* monoclinic Li2TeS [Cm]: RPA@r2SCAN (remark: doubtful: the cell and its end members may not have kept one structure) ΔH_mix relative to LiS (P-1) and LiTe (P-1) 35.70 meV atom⁻¹